Calculated properties

r2SCAN+rVV10 gives Al₀.₆₇Sc₀.₃₃N (wurtzite), Ga content 8.33% of cation sites (film orientation (0001), -1% biaxial strain, Al₂₈Sc₁₆Ga₄N₄₈ simulation cell, one quasi-random structure) (remark: this method missed its lab check) an optical permittivity perpendicular to c of 5.05 and an optical permittivity along c of 5.27. GGA-PBEsol gives wurtzite-structure GaN with 6.25% cation-site occupancy by germanium and 2.08% charge-compensating metal-site vacancies (relaxed lattice parameters and positions (zero stress), one Ga₄₄Ge₃N₄₈ SQS, no configurational averaging) (remark: the same calculation in r2SCAN+rVV10 missed its lab check) an optical permittivity perpendicular to c of 5.91 and an optical permittivity along c of 6.06. HSE06 hybrid DFT gives Al₀.₇₅Sc₀.₂₅N (wurtzite), Gd content 12.5% of cation sites (relaxed lattice parameters and positions (zero stress), one Al₃₀Sc₁₂Gd₆N₄₈ SQS, no configurational averaging) (remark: the same calculation in r2SCAN+rVV10 missed its lab check) an optical permittivity perpendicular to c of 4.95 and an optical permittivity along c of 5.15. GGA-PBEsol predicts that wurtzite GaN with Sc on 50% of the cation sites ((0001) film at 0% biaxial strain, one quasi-random Ga24Sc24N48 cell) (remark: the same calculation in r2SCAN+rVV10 missed its lab check) has an optical permittivity perpendicular to c of 6.39 and an optical permittivity along c of 6.72.